Calculated properties

cubic Y₂O₃ (Ia3̄), Fe_{Y}, on the Y site with 6 O neighbours at a mean 2.28 Å, net spin 3 μB at charge +2 and 4 μB at charge +1 | DFT-r2SCAN (remark: a lower electronic state was found; such values missed their lab check) | effective vibrational energy ħΩ of the charge +2 state along the +2/+1 configuration coordinate 38 meV | structural relaxation energy of the q = +1 state from the atomic positions of the q = +2 state 1.26 eV | mean number of phonons emitted (Huang–Rhys factor) on relaxing in charge state +1 from the charge +2 geometry 33 | effective vibrational energy ħΩ of the charge +1 state along the +2/+1 configuration coordinate 33 meV
HfO₂(1̄11) (monoclinic, fluorinated, F coverage 18.3 nm⁻²), surface F atom (bonded to Hf; 0.5 Å below the adsorbate-free surface's top heavy atom) beside intact adsorbed H2O2, coverage 0.76 per nm² | HSE06 ΔSCF on r2SCAN+rVV10 geometries (remark: its lab check passed, but had no case like this; the surface is metastable, as it has a lower form; a bond of the surface opens) | E_B(F 1s) (adsorbate-free surface E_vac = 0, calibrated to one experimental line) 691.15 eV